Calculated properties

[PBE] orthorhombic SiGe₂N₄ (Imma, #74) (remark: doubtful: it includes the strain energy of another functional's geometry): enthalpy of mixing ΔH_mix from the Fd-3m end members Si₃N₄ and Ge₃N₄ = -6.036 meV per atom
[MS2] spinel Si₂GeN₄ (remark: doubtful: it includes the strain energy of another functional's geometry): enthalpy of mixing ΔH_mix from the Fd-3m end members Si₃N₄ and Ge₃N₄ = -42.22 meV per atom
[PBE] SiGe5N8 (R-3m) (remark: doubtful: it includes the strain energy of another functional's geometry): enthalpy of mixing ΔH_mix from the Fd-3m end members Si₃N₄ and Ge₃N₄ = 1.696 meV per atom
[LDA] rhombohedral Si₅GeN₈ (R-3m, #166) (remark: doubtful: it includes the strain energy of another functional's geometry): enthalpy of mixing ΔH_mix from the Fd-3m end members Si₃N₄ and Ge₃N₄ = 42.65 meV per atom